Computed values

With ωB97M-V//ωB97X-D3(BJ), we obtain for the gas-phase dissociative ionization e⁻ + PhPO3H2 → C6H6O3P (SMILES [O]P(=O)(O)c1ccccc1) + H⁺ + 2 e⁻ (parent molecule: phenylphosphonic acid) (remark: not checked against measurements) a reaction threshold energy from thermochemistry at 0 K of 18.31 eV.
Calculations on the gas-phase dissociative electron attachment e⁻ + BMe2(OtBu) → BMe2⁻ + OtBu with r²SCAN-D4//ωB97X-D3(BJ) (remark: not checked against measurements) yield a reaction threshold energy from thermochemistry at 0 K of 5.57 eV.
Calculations on the gas-phase dissociative ionization e⁻ + IrClBr → IrCl⁺ + Br + 2 e⁻ with PBE0-D3(BJ)//ωB97X-D3(BJ) (remark: not checked against measurements; includes a large, rough spin-orbit shift) yield a reaction threshold energy from thermochemistry at 0 K of 12.49 eV.
With CCSD(T)//ωB97X-D3(BJ), we obtain for dissociative electron attachment to gas-phase SnClI3 yielding SnClI2⁻ + I (remark: not checked against measurements) a reaction threshold energy from thermochemistry at 0 K of -1.67 eV.
With CCSD(T)//ωB97X-D3(BJ), we obtain for the gas-phase dissociative ionization e⁻ + RuCl2Br2 → RuCl2Br + Br⁺ + 2 e⁻ (remark: not checked against measurements; some of this molecule's thresholds have a large triples correction) a reaction threshold energy from thermochemistry at 0 K of 13.60 eV.
With r²SCAN-D4//ωB97X-D3(BJ), we obtain for the gas-phase dissociative ionization e⁻ + BCl2(OiPr) → BCl(OiPr)⁺ + Cl + 2 e⁻ (remark: not checked against measurements) a reaction threshold energy from thermochemistry at 0 K of 11.41 eV.
Calculations on the electron-induced heterolysis InCl(OH)2 → InCl(OH)⁺ + OH⁻ in the gas phase with CCSD(T)//ωB97X-D3(BJ) (remark: not checked against measurements) yield a reaction threshold energy from thermochemistry at 0 K of 9.73 eV.
Calculations on the electron-induced ion-pair dissociation of gaseous AlH3(NH3) into NH3⁺ and AlH3⁻ with ωB97M-V//ωB97X-D3(BJ) (remark: not checked against measurements) yield a reaction threshold energy from thermochemistry at 0 K of 10.98 eV.
Calculations on the gas-phase dissociative electron attachment e⁻ + HfCp2 → HfCp⁻ + Cp with ωB97M-V//ωB97X-D3(BJ) (remark: not checked against measurements; a ground state's spin is unsure) yield a reaction threshold energy from thermochemistry at 0 K of 4.28 eV.
Calculations on dissociative electron capture by gaseous MoBr2(CO)4 to form the MoBr2(CO)3⁻ anion and neutral CO with ωB97M-V//ωB97X-D3(BJ) (remark: not checked against measurements) yield a reaction threshold energy from thermochemistry at 0 K of -2.05 eV.
With r²SCAN-D4//ωB97X-D3(BJ), we obtain for the ClO + O⁺ + 2e⁻ channel in the electron ionization of gas-phase ClO2 (remark: not checked against measurements) a reaction threshold energy from thermochemistry at 0 K of 16.52 eV.
With CCSD(T)//ωB97X-D3(BJ), we obtain for dissociative electron attachment to gas-phase SnFI3 yielding I⁻ and SnFI2 (remark: not checked against measurements) a reaction threshold energy from thermochemistry at 0 K of -0.62 eV.